TaNi₇ in Fm3̄m, No. 225 by PBEsol+DMFT -> maximum dynamically screened moment of a d shell in the paramagnetic state 0.380 μB, maximum short-time (τ = 0) d-shell moment 1.058 μB
tetragonal scheelite bismuth vanadate(101) slab in I4₁/a, No. 88, 4.7 Å thick layer by r2SCAN -> IP 6.9 eV
Ni₂AgAl₃ in P3m1, No. 156, neutral nickel antisite on the silver site, 24-atom host supercell by SCAN -> density of states within about 0.4 eV of the Fermi energy 0.492 states/eV per atom
omega-tungsten diboride, cadmium at the tungsten position, 1/16 substitution by PET-OMAD-S (machine-learned potential) -> ΔE_sub 3.9 eV
AgAuAl in Fmm2, No. 42 by HSE06 -> computed band gap 0.0 eV
Zn6AgTi7O21 in P1, middle pair by r2SCANh -> computed maximum bandgap in the neighbourhood of the Fermi energy 2.214 eV, computed highest occupied to lowest unoccupied eigenvalue gap 1.099 eV, cell spin magnetic moment 2 μB, maximum site-projected spin moment 0.750 μB
cubic barium zirconate, lanthanum at the zirconium position, 1/8 substitution by r2SCAN -> cell spin magnetic moment 0.999 μB, maximum site-projected spin moment 0.127 μB
Pu₂TaRh₉(0001) slab in P3̄m1, No. 164, 20.4 Å thick layer by LDA -> surface formation energy 2.2 J m-2
YScSe₂ in R3m, No. 160 by PET-OMat-S (machine-learned potential) -> softest optical mode frequency at q = 0 (negative if unstable) 136.5 cm^-1
YZrZn₂(110) slab in P4/mmm, No. 123, 7.2 Å thick layer by r2SCAN -> vacuum work function 3.7 eV
In₇GaP₇Sb in Cm, No. 8, neutral indium antisite on the phosphorus site (site 1 of 7), 32 atoms per supercell, pure elements as reference by r2SCAN+SOC (remark: doubtful: it includes the strain energy of another functional's geometry) -> defect formation enthalpy ΔH_f 2.3 eV
CoCu₆Al(112̄0) slab in R3̄m, No. 166, 8.0 Å thick layer by r2SCAN -> density of states within about 0.2 eV of the Fermi energy 0.357 states/eV per atom, spin polarisation in the vicinity of the Fermi level -15.78 %, maximum site-projected spin moment 1.943 μB
MoCrC in P3m1, No. 156 by PBEsol (remark: without LO-TO splitting) -> maximum zone-center phonon frequency (no LO-TO splitting) 670 cm^-1
CuAu₃In₈ in P422, No. 89 by r2SCAN -> calculated density 10.12 g/cm³, average nearest-neighbor distance 2.841 Å, unit-cell edge length a 6.813 Å, c-axis length 5.562 Å, mean bond length at the Au site for 10-fold coordination 2.914 Å, mean bond length at the Cu site for 10-fold coordination 2.853 Å
Sc₆In₂N in Fm3̄m, No. 225, neutral interstitial krypton, 36-atom host supercell by r2SCAN -> displacement d_max of the most displaced host atom 0.145 Å
NpCuPO in P4/nmm, (100) surface, 5.6 Å film by optPBE-vdW -> computed band gap 0.0 eV